When the (201) surface of orthorhombic Mg3CdV4F16 (Cmmm) is calculated with r2SCAN+U (remark: may be polar), the surface energy is 0.7 J/m².